Calculations on a neutral missing hafnium atom in ordered Ti$_{0.5}$Hf$_{0.5}$O$_2$ (Pmma) (vs. pure elements, 24 atoms/cell) with PET-OMat-S+D3(BJ) (machine-learned potential) yield a defect formation energy of 15.86 eV.